Simulation summary

* Al_Ga with added F near the a-Al2O3/a-InGaZnO4 interface, distance from interface 1 into the amorphous InGaZnO4: 2.2 Å: DFT-r2SCAN (remark: one site in one model; one charge is only metastable; the glass itself may hold the carrier; an unsure charge correction; the same calculation in HSE06 missed its lab check) trap energy ET − EV for the 0/-1 transition, with respect to the a-InGaZnO4 valence band -0.10 eV